| crystal | space group | method | remark | enthalpy of mixing ΔH<sub>mix</sub> from the Pn-3m end members Cu<sub>2</sub>O and Ag<sub>2</sub>O [meV atom⁻¹] |
|---|---|---|---|---|
| orthorhombic AgCuO | Cmme | r2SCAN meta-GGA | doubtful: the cell and its end members may not have kept one structure | -37.33 |